First-principles data

When a single Ni adatom on Al(111) under 1.5% of biaxial tension is calculated with r²SCAN+rVV10, the energy change on exchange with a surface atom is -1.210 eV.
We ran r²SCAN+rVV10 on one Al adatom on strained Cu(100) (εxx = εyy = +3%) and found that its energy change on exchange with a surface atom is -0.246 eV.
We ran PBEsol on a single W adatom on Mo(110) with Cr in a quarter of its top layer (remark: the added element's arrangement is assumed) and found that its energy change on exchange with a surface atom is -0.502 eV.